First-principles data

Crystal & Symmetry & Case & Method & Remark & Result \\
\hline
ScGaAl2N4 & Cmmm & +0.75% [100] uniaxial strain & r2SCAN meta-GGA & - & lowest optical phonon at the zone centre (negative if imaginary) 176.3 cm⁻¹ \\
Y3ZrO & Pm-3m & - & HSE06 hybrid DFT & doubtful: it includes the strain energy of another functional's geometry & energy of formation -1.05 eV per atom \\
Ag2CaSnCl6 & R3 & - & PBE0 & - & elastic constant C33 35.83 GPa; elastic constant C44 7.90 GPa; Poisson's ratio (Hill average) 0.391; longitudinal speed of sound in a polycrystal 3.301 km/s; transverse speed of sound in a polycrystal 1.397 km/s; elastic Debye temperature 156.4 K \\
Cu2AlGaS4 & I-4 & - & PET-OMAD-S (machine-learned potential) & - & energy of formation -0.73 eV per atom \\